Calculated properties

## B6N5P (Cm)
MACE-MPA-0 (machine-learned potential) results
remark: without LO-TO splitting
highest optical phonon frequency at Γ: 956 cm^-1

## O6ScTiY2 (#87)
MACE-MPA-0 (machine-learned potential) results
remark: without LO-TO splitting
highest optical phonon frequency at Γ: 694 cm^-1

## ordered HfNCl0.5Br0.5 (#25)
PET-OMat-S+D3(BJ) (machine-learned potential) results
remark: without LO-TO splitting
highest optical phonon frequency at Γ: 681 cm^-1

## Cu3Ni (#221)
LDA results
remark: without LO-TO splitting
highest optical phonon frequency at Γ: 294 cm^-1

## ordered Mg2Ge0.5Si0.5O4 (#82)
rigid-ion Morse (force field) results
remark: without LO-TO splitting
highest optical phonon frequency at Γ: 888 cm^-1

## O6Pb2SnTi (#99)
GGA-PBEsol results
remark: without LO-TO splitting
highest optical phonon frequency at Γ: 750 cm^-1

## KBaI3 (R-3)
PET-OMat-S+D3(BJ) (machine-learned potential) results
remark: without LO-TO splitting
highest optical phonon frequency at Γ: 113 cm^-1

## MoSSe, sheet, uniaxially strained by +3.6% along a shortest lattice vector, transverse dimensions unchanged
GGA-PBE results
remark: without LO-TO splitting
highest optical phonon frequency at Γ: 421 cm^-1

## Al3C4Nb2 (#194)
SevenNet-l3i5 (machine-learned potential) results
remark: without LO-TO splitting
highest optical phonon frequency at Γ: 860 cm^-1

## NiAs-type BiRh
GGA-PBEsol results
remark: without LO-TO splitting
highest optical phonon frequency at Γ: 186 cm^-1

## GaInNSb (#160)
GGA-PBEsol results
remark: without LO-TO splitting
highest optical phonon frequency at Γ: 544 cm^-1

## NbP3Ta2 (#174)
PET-OMat-S (machine-learned potential) results
remark: without LO-TO splitting
highest optical phonon frequency at Γ: 406 cm^-1

## In6SbAs2P3 (P31m), -2% biaxial strain in the (0001) plane
GFN1-xTB (tight binding) results
remark: without LO-TO splitting
highest optical phonon frequency at Γ: 346 cm^-1

## CdCuO8W2 (#3)
PET-OMat-S (machine-learned potential) results
remark: without LO-TO splitting
highest optical phonon frequency at Γ: 830 cm^-1

## B2W (#191), at the lattice parameters of MgB2
MACE-MPA-0 (machine-learned potential) results
remark: without LO-TO splitting
highest optical phonon frequency at Γ: 795 cm^-1

## VZn3 (Pm-3m), -4.5% biaxial strain in the (001) plane, other dimensions held
SevenNet-0 (machine-learned potential) results
remark: without LO-TO splitting
highest optical phonon frequency at Γ: 260 cm^-1